First-principles data

[DFT (LDA)] La3Si2 (lanthanum silicide) [P4/mbm, no. 127], silicon-site germanium (GeSi), 1 of 12 replaced: substitution energy = -0.29 eV
[PET-OMat-S (machine-learned potential)] VMoN2 [P-3m1], Ti substituting for Mo (site 2 of 2), 1 in 8: substitution energy = -1.97 eV